(110) Cu₃Al surface (space group P4/mmm, No. 123), a half layer of Cu termination above CuAl by DFT (r2SCAN) => tensile surface stress averaged over directions 2.0 N/m
monoclinic hafnium dioxide, Sr–Cu complex (Sr_Hf–Cuᵢ) by hybrid DFT (HSE06) (remark: the host may rearrange around Sr_Hf–Cu_i(-3)) => net spin moment (charge -3) 0 μB
Pb₃Ga₃Ge₂SbO₁₄ (space group P321, No. 150), Pbᵢ migration, ion charge: 2, path: the easiest by HSE06 on a learned potential's paths => migration barrier 0.38 eV
D03 Cu₃Sn, neutral missing Sn atom (v_Sn), Sn-rich by DFT (r2SCAN) (remark: Another defect let the crystal relax to a form that is 14 meV per atom lower, so the crystal is unstable at 0 K, and these numbers are for the undistorted form) => defect formation energy -0.7 eV
Zr3C2O (space group C2/m) by DFT (r2SCAN) => volume 13 Å³/atom
MgGa₂SiN₄ (space group I4̄2m, No. 121), Mg-site Tm (Tm_Mg) by hybrid DFT (HSE06) (remark: 4f levels left out) => transition level above valence band (+1/0) 4.15 eV, transition level below conduction band (+1/0) 0.05 eV
Bi2GaO5 (space group C2/c), (100) surface, ending in O over Bi by DFT (r2SCAN) => surface energy 0.6 J/m2
ScAlCO (space group P6₃mc, No. 186), missing O atom (v_O) by r2SCAN with HSE06 band edges (remark: further charges may be stable) => unpaired electrons (charge +1) 1, unpaired electrons (charge 0) 0.00